DFT results

1. ilmenite NaSbO3 (space group R-3), (11-20) surface, 5.3 Å film: DFT-LDA ionization potential (IP) 7.01 eV
2. HfZrS₄ (space group C2/m), two-dimensional (2D) nanosheet, 2-layer: rev-vdW-DF2 ionization potential (IP) 6.52 eV